Calculated properties

With binary-encounter-Bethe (BEB) theory on G0W0 levels//ωB97X-D3(BJ), we obtain for gaseous V(SH)3 (name: tris(sulfanyl)vanadium) (remark: not checked against measurements) a total electron-impact ionization cross section at 10 eV of 0.0902 Å², a total electron-impact ionization cross section at 12 eV of 1.33 Å², a total electron-impact ionization cross section at 15 eV of 3.85 Å², a total electron-impact ionization cross section at 20 eV of 7.80 Å², a total electron-impact ionization cross section at 30 eV of 12.8 Å² and a total electron-impact ionization cross section at 50 eV of 16.2 Å².
Calculations on gaseous Nb(OEt)5 (name: pentaethoxoniobium) with binary-encounter-Bethe (BEB) theory on G0W0 levels//ωB97X-D3(BJ) (remark: not checked against measurements) yield a total electron-impact ionization cross section at 10 eV of 0.0621 Å², a total electron-impact ionization cross section at 12 eV of 1.44 Å², a total electron-impact ionization cross section at 15 eV of 5.41 Å², a total electron-impact ionization cross section at 20 eV of 14.9 Å², a total electron-impact ionization cross section at 30 eV of 29.0 Å² and a total electron-impact ionization cross section at 50 eV of 41.0 Å².
Calculations on gaseous GeHI3 (name: triiodogermane) with binary-encounter-Bethe (BEB) theory on G0W0 levels//ωB97X-D3(BJ) (remark: not checked against measurements) yield a total electron-impact ionization cross section at 10 eV of 0.0831 Å², a total electron-impact ionization cross section at 12 eV of 2.25 Å², a total electron-impact ionization cross section at 15 eV of 6.34 Å², a total electron-impact ionization cross section at 20 eV of 11.6 Å², a total electron-impact ionization cross section at 30 eV of 17.5 Å² and a total electron-impact ionization cross section at 50 eV of 20.4 Å².
Calculations on gaseous Mo(NtBu)Cl2 (name: (tert-butylimido)dichloromolybdenum) with binary-encounter-Bethe (BEB) theory on G0W0 levels//ωB97X-D3(BJ) (remark: not checked against measurements) yield a total electron-impact ionization cross section at 10 eV of 0.197 Å², a total electron-impact ionization cross section at 12 eV of 0.918 Å², a total electron-impact ionization cross section at 15 eV of 3.92 Å², a total electron-impact ionization cross section at 20 eV of 9.86 Å², a total electron-impact ionization cross section at 30 eV of 18.0 Å² and a total electron-impact ionization cross section at 50 eV of 24.3 Å².
With binary-encounter-Bethe (BEB) theory on G0W0 levels//ωB97X-D3(BJ), we obtain for gaseous V(NtBu)I3 (name: (tert-butylimido)triiodovanadium) (remark: not checked against measurements) a total electron-impact ionization cross section at 10 eV of 0.586 Å², a total electron-impact ionization cross section at 12 eV of 3.31 Å², a total electron-impact ionization cross section at 15 eV of 8.43 Å², a total electron-impact ionization cross section at 20 eV of 16.3 Å², a total electron-impact ionization cross section at 30 eV of 26.2 Å² and a total electron-impact ionization cross section at 50 eV of 32.8 Å².
With binary-encounter-Bethe (BEB) theory on G0W0 levels//ωB97X-D3(BJ), we obtain for gaseous PH2Ph (name: phenylphosphine) (remark: not checked against measurements) a total electron-impact ionization cross section at 10 eV of 0.247 Å², a total electron-impact ionization cross section at 12 eV of 1.29 Å², a total electron-impact ionization cross section at 15 eV of 3.50 Å², a total electron-impact ionization cross section at 20 eV of 7.62 Å², a total electron-impact ionization cross section at 30 eV of 13.5 Å² and a total electron-impact ionization cross section at 50 eV of 17.8 Å².
Calculations on gaseous VCl3(NEt2) (name: trichloro(diethylamido)vanadium) with binary-encounter-Bethe (BEB) theory on G0W0 levels//ωB97X-D3(BJ) (remark: not checked against measurements) yield a total electron-impact ionization cross section at 10 eV of 0.0588 Å², a total electron-impact ionization cross section at 12 eV of 0.560 Å², a total electron-impact ionization cross section at 15 eV of 3.65 Å², a total electron-impact ionization cross section at 20 eV of 9.95 Å², a total electron-impact ionization cross section at 30 eV of 18.8 Å² and a total electron-impact ionization cross section at 50 eV of 26.0 Å².
With binary-encounter-Bethe (BEB) theory on G0W0 levels//ωB97X-D3(BJ), we obtain for gaseous Al(allyl) (name: (allyl)aluminium) (remark: not checked against measurements) a total electron-impact ionization cross section at 10 eV of 0.969 Å², a total electron-impact ionization cross section at 12 eV of 2.03 Å², a total electron-impact ionization cross section at 15 eV of 3.66 Å², a total electron-impact ionization cross section at 20 eV of 6.39 Å², a total electron-impact ionization cross section at 30 eV of 9.85 Å² and a total electron-impact ionization cross section at 50 eV of 12.0 Å².
With binary-encounter-Bethe (BEB) theory on G0W0 levels//ωB97X-D3(BJ), we obtain for gaseous Hf(NH2)2(NMe2)2 (name: diamidobis(dimethylamido)hafnium) (remark: not checked against measurements) a total electron-impact ionization cross section at 10 eV of 0.912 Å², a total electron-impact ionization cross section at 12 eV of 2.38 Å², a total electron-impact ionization cross section at 15 eV of 5.39 Å², a total electron-impact ionization cross section at 20 eV of 11.7 Å², a total electron-impact ionization cross section at 30 eV of 20.4 Å² and a total electron-impact ionization cross section at 50 eV of 27.4 Å².